DFT results

Formula & Functional & Energy relative to the starting structure [eV] \\
\hline
Al2O3: α-Al2O3 with 1 C and 1 N added, and 1 Al and 2 O removed, structure b4bc18 & PBEsol & -0.44 \\